Calculated properties

formula; system; method; remark; result
(-111)-oriented monoclinic HfO2 after surface hydroxylation (2.3 × 10¹⁴ terminal and 2.3 × 10¹⁴ bridging OH groups/cm²); "Ta atom (in C8H24N4Ta; bonded to 4 N, and to 2 O of the surface) of the adsorbed product of the step O-H* + Ta(NMe2)5 → O-Ta(NMe2)4* + HNMe2, coverage 0.76 × 10¹⁴ cm⁻²"; r2SCAN+rVV10; the product may have lower forms; "minimum bond distance r_min(Ta–N) 1.99 angstrom; max. Ta-N bond distance 2.29 angstrom; length of the shortest bond from tantalum to surface oxygen 1.97 angstrom; max. Ta-O bond length (adsorbate-substrate) 2.21 angstrom; Δz above the uppermost heavy atom of the adsorbate-free surface 1.2 angstrom"
uncovered, distorted (100) face of TaN in its cubic phase; "surface Ta atom (bonded to 5 N and H, and to C of the adsorbate; 0.6 Å below the adsorbate-free surface's top heavy atom) beside intact adsorbed AlMe2(OiPr), coverage 0.65 × 10¹⁴ cm⁻²"; r2SCAN+rVV10; "the thin slab distorts; the surface is metastable, as it has a lower form"; "minimum bond distance r_min(Ta–N) 2.23 angstrom; max. Ta-N bond distance 2.34 angstrom; length of the Ta–H bond 2.31 angstrom; Ta(surface)-C(adsorbate) bond distance 2.59 angstrom"